Simulation summary

According to r2SCAN, Ag substituting for Pd in V6PdSb (Pm-3) (1 in 4) (remark: doubtful: it includes the strain energy of another functional's geometry) has a substitution energy of 1.60 eV.